DFT results

Crystal	Case	Theory	Remark	(+1/0) defect level above the top of the valence band [eV]	(+1/0) defect level below the bottom of the conduction band [eV]
diamond-cubic Ge	complex of phosphorus on a lattice site and antimony on a lattice site, total spin moment of 1 μB in the +1 charge state and 0 μB in the 0 charge state	DD-r²SCAN	one charge is never the lowest (negative U); it has rearranged away from the named sites; the pair isn't bound at some charges	0.32	0.38